Calculated properties

When RaNiO3 (#194) (temperature: 300) is calculated with Boltzmann equation in r²SCAN+U, the mean lattice thermal conductivity at 300 K by the Boltzmann equation in r2SCAN+U is 21.37 W/(m K), the lattice thermal conductivity in r2SCAN+U at 300 K in the worst direction is 3.46 W/(m K), the ratio of the lattice thermal conductivity in r2SCAN+U at 300 K in the best direction to that in the worst is 16.5, the mean width of the phonons, as a share of their frequency, in r2SCAN+U at 300 K is 1.1 % and the share of the lattice thermal conductivity that is tunnelling between modes at 300 K by the Boltzmann equation in r2SCAN+U is 1.24 %.
We ran Boltzmann equation in r²SCAN+U on Cs4Cu6O5 (#190) (temperature: 300) and found that its mean lattice thermal conductivity at 300 K by the Boltzmann equation in r2SCAN+U is 0.35 W/(m K), its lattice thermal conductivity in its worst direction at 300 K by the Boltzmann equation in r2SCAN+U is 0.31 W/(m K), its ratio of the best direction's lattice thermal conductivity to the worst's at 300 K by the Boltzmann equation in r2SCAN+U is 1.41, its mean width of the phonons, as a share of their frequency, in r2SCAN+U at 300 K is 6.7 % and its share of the lattice thermal conductivity that is tunnelling between modes in r2SCAN+U at 300 K is 57 %.
When CsCoGe2O6 (#162) (temperature: 300) is calculated with Boltzmann equation in r²SCAN+U, the mean lattice thermal conductivity at 300 K by the Boltzmann equation in r2SCAN+U is 13.64 W/(m K), the mean width of the phonons, as a share of their frequency, in r2SCAN+U at 300 K is 1.1 % and the share of the lattice thermal conductivity that is tunnelling between modes at 300 K by the Boltzmann equation in r2SCAN+U is 2.77 %.
We ran Boltzmann equation in r²SCAN+U on KTl3Cu4O4 (#8) (temperature: 300) and found that its mean lattice thermal conductivity at 300 K by the Boltzmann equation in r2SCAN+U is 0.59 W/(m K), its lattice thermal conductivity in its worst direction at 300 K by the Boltzmann equation in r2SCAN+U is 0.49 W/(m K), its ratio of the best direction's lattice thermal conductivity to the worst's at 300 K by the Boltzmann equation in r2SCAN+U is 1.33, its mean width of the phonons, as a share of their frequency, at 300 K by the Boltzmann equation in r2SCAN+U is 6.51 % and its share of the lattice thermal conductivity that is tunnelling between modes at 300 K by the Boltzmann equation in r2SCAN+U is 30.60 %.
We ran Boltzmann equation in r²SCAN+U on CuBe4O4F (#166) (temperature: 300, grain: 20) and found that its mean lattice thermal conductivity at 300 K by the Boltzmann equation in r2SCAN+U is 101.60 W/(m K), its lattice thermal conductivity in its worst direction at 300 K by the Boltzmann equation in r2SCAN+U is 41.00 W/(m K), its ratio of the best direction's lattice thermal conductivity to the worst's at 300 K by the Boltzmann equation in r2SCAN+U is 3.22, its mean width of the phonons, as a share of their frequency, at 300 K by the Boltzmann equation in r2SCAN+U is 0.34 %, its share of the lattice thermal conductivity that is tunnelling between modes at 300 K by the Boltzmann equation in r2SCAN+U is 0.29 % and its mean lattice thermal conductivity in r2SCAN+U at 300 K in grains of 20 nm is 26.9 W/(m K).
We ran Boltzmann equation in r²SCAN+U on Fe3O2F4 (#136) (temperature: 300, grain: 50) (remark: without scattering by spins) and found that its mean lattice thermal conductivity at 300 K by the Boltzmann equation in r2SCAN+U is 9.09 W/(m K), its lattice thermal conductivity in its worst direction at 300 K by the Boltzmann equation in r2SCAN+U is 8.80 W/(m K), its ratio of the best direction's lattice thermal conductivity to the worst's at 300 K by the Boltzmann equation in r2SCAN+U is 1.05 and its mean lattice thermal conductivity in r2SCAN+U at 300 K in grains of 50 nm is 5.8 W/(m K).
When BaCu2O4 (C2/m) (temperature: 300) is calculated with Boltzmann equation in r²SCAN+U, the mean lattice thermal conductivity at 300 K by the Boltzmann equation in r2SCAN+U is 9.95 W/(m K), the lattice thermal conductivity in r2SCAN+U at 300 K in the worst direction is 2.04 W/(m K), the ratio of the lattice thermal conductivity in r2SCAN+U at 300 K in the best direction to that in the worst is 12.1, the mean width of the phonons, as a share of their frequency, in r2SCAN+U at 300 K is 2.1 % and the share of the lattice thermal conductivity that is tunnelling between modes at 300 K by the Boltzmann equation in r2SCAN+U is 4.58 %.
We ran Boltzmann equation in r²SCAN+U on AlVO4 (Cmcm) (temperature: 300) and found that its mean lattice thermal conductivity at 300 K by the Boltzmann equation in r2SCAN+U is 22.34 W/(m K), its lattice thermal conductivity in r2SCAN+U at 300 K in the worst direction is 19.8 W/(m K), its ratio of the lattice thermal conductivity in r2SCAN+U at 300 K in the best direction to that in the worst is 1.3, its mean width of the phonons, as a share of their frequency, in r2SCAN+U at 300 K is 0.9 % and its share of the lattice thermal conductivity that is tunnelling between modes at 300 K by the Boltzmann equation in r2SCAN+U is 1.65 %.
When Fe2PdF6 (P42/mnm) (temperature: 300, grain: 50) is calculated with Boltzmann equation in r²SCAN+U (remark: without scattering by spins), the mean lattice thermal conductivity at 300 K by the Boltzmann equation in r2SCAN+U is 5.98 W/(m K), the lattice thermal conductivity in its worst direction at 300 K by the Boltzmann equation in r2SCAN+U is 5.38 W/(m K), the ratio of the best direction's lattice thermal conductivity to the worst's at 300 K by the Boltzmann equation in r2SCAN+U is 1.33 and the mean lattice thermal conductivity in r2SCAN+U at 300 K in grains of 50 nm is 3.9 W/(m K).
When CuBe2O2F (#166) (temperature: 300, grain: 20) is calculated with Boltzmann equation in r²SCAN+U, the mean lattice thermal conductivity at 300 K by the Boltzmann equation in r2SCAN+U is 78.82 W/(m K), the lattice thermal conductivity in its worst direction at 300 K by the Boltzmann equation in r2SCAN+U is 60.40 W/(m K), the ratio of the best direction's lattice thermal conductivity to the worst's at 300 K by the Boltzmann equation in r2SCAN+U is 1.46, the mean width of the phonons, as a share of their frequency, at 300 K by the Boltzmann equation in r2SCAN+U is 0.52 %, the share of the lattice thermal conductivity that is tunnelling between modes at 300 K by the Boltzmann equation in r2SCAN+U is 0.52 % and the mean lattice thermal conductivity in r2SCAN+U at 300 K in grains of 20 nm is 23.3 W/(m K).
We ran Boltzmann equation in r²SCAN+U on CsNi2CoO6 (#63) (temperature: 300) and found that its mean lattice thermal conductivity at 300 K by the Boltzmann equation in r2SCAN+U is 50.21 W/(m K), its lattice thermal conductivity in r2SCAN+U at 300 K in the worst direction is 1.14 W/(m K), its ratio of the lattice thermal conductivity in r2SCAN+U at 300 K in the best direction to that in the worst is 71.6, its mean width of the phonons, as a share of their frequency, in r2SCAN+U at 300 K is 0.7 % and its share of the lattice thermal conductivity that is tunnelling between modes at 300 K by the Boltzmann equation in r2SCAN+U is 1.14 %.
When delafossite cuprous aluminate (#166) (temperature: 300, grain: 20) is calculated with Boltzmann equation in r²SCAN+U, the mean lattice thermal conductivity at 300 K by the Boltzmann equation in r2SCAN+U is 59.19 W/(m K), the lattice thermal conductivity in its worst direction at 300 K by the Boltzmann equation in r2SCAN+U is 55.24 W/(m K), the ratio of the best direction's lattice thermal conductivity to the worst's at 300 K by the Boltzmann equation in r2SCAN+U is 1.21, the mean width of the phonons, as a share of their frequency, at 300 K by the Boltzmann equation in r2SCAN+U is 1.93 %, the share of the lattice thermal conductivity that is tunnelling between modes at 300 K by the Boltzmann equation in r2SCAN+U is 0.28 % and the mean lattice thermal conductivity in r2SCAN+U at 300 K in grains of 20 nm is 16.5 W/(m K). Experimentally, it has a thermal conductivity of 3.5 W/(m K) (delafossite, 298 K).
When Ba6Ni5O15 (#155) (temperature: 300) is calculated with Boltzmann equation in r²SCAN+U (remark: without scattering by spins), the mean lattice thermal conductivity at 300 K by the Boltzmann equation in r2SCAN+U is 2.13 W/(m K), the lattice thermal conductivity in its worst direction at 300 K by the Boltzmann equation in r2SCAN+U is 1.92 W/(m K) and the ratio of the best direction's lattice thermal conductivity to the worst's at 300 K by the Boltzmann equation in r2SCAN+U is 1.33.
We ran Boltzmann equation in r²SCAN+U on O'3-NaNiO2 (C2/m) (temperature: 300) (remark: without scattering by spins) and found that its mean lattice thermal conductivity at 300 K by the Boltzmann equation in r2SCAN+U is 17.07 W/(m K), its lattice thermal conductivity in r2SCAN+U at 300 K in the worst direction is 8.31 W/(m K) and its ratio of the lattice thermal conductivity in r2SCAN+U at 300 K in the best direction to that in the worst is 3.6.
We ran Boltzmann equation in r²SCAN+U on CoAl(BO3)2 (#148) (temperature: 300, grain: 20) and found that its mean lattice thermal conductivity at 300 K by the Boltzmann equation in r2SCAN+U is 47.55 W/(m K), its lattice thermal conductivity in its worst direction at 300 K by the Boltzmann equation in r2SCAN+U is 40.93 W/(m K), its ratio of the best direction's lattice thermal conductivity to the worst's at 300 K by the Boltzmann equation in r2SCAN+U is 1.24, its mean width of the phonons, as a share of their frequency, at 300 K by the Boltzmann equation in r2SCAN+U is 0.50 %, its share of the lattice thermal conductivity that is tunnelling between modes at 300 K by the Boltzmann equation in r2SCAN+U is 1.00 % and its mean lattice thermal conductivity in r2SCAN+U at 300 K in grains of 20 nm is 13.7 W/(m K).
When ZnFeOF3 (P21/m) (temperature: 300) is calculated with Boltzmann equation in r²SCAN+U (remark: without scattering by spins), the mean lattice thermal conductivity at 300 K by the Boltzmann equation in r2SCAN+U is 3.16 W/(m K), the lattice thermal conductivity in r2SCAN+U at 300 K in the worst direction is 1.97 W/(m K) and the ratio of the lattice thermal conductivity in r2SCAN+U at 300 K in the best direction to that in the worst is 2.7.